Crystal, Symmetry, Method, Result
Ru₅MnZr₂B₂, P4/mbm, r2SCAN meta-GGA, B 2p PDOS per atom integrated over occupied states 2.5; band center ε_2p − E_F of occupied B states -4.03 eV
LaAu3Ga3, Pmmn, r2SCAN meta-GGA, La 5d PDOS per atom integrated over occupied states 2.1; band center ε_5d − E_F of occupied La states -2.95 eV; La 4f PDOS per atom integrated over occupied states 0.2; band center ε_4f − E_F of occupied La states -2.05 eV; Au 5d PDOS per atom integrated over occupied states 9.5; band center ε_5d − E_F of occupied Au states -5.20 eV
ReCdO₄Cl, C2/m, r2SCAN meta-GGA, Cd 4d PDOS per atom integrated over occupied states 9.9; occupied Cd 4d band centre relative to the VBM -6.31 eV; Re 5d PDOS per atom integrated over occupied states 3.8; occupied Re 5d band centre relative to the VBM -5.09 eV; O 2p PDOS per atom integrated over occupied states 4.8; occupied O 2p band centre relative to the VBM -3.00 eV
Pa₂TlCl₈, P1̄, r2SCAN+rVV10, Cl 3p PDOS per atom integrated over occupied states 5.3; band center ε_3p − E_F of occupied Cl states -5.10 eV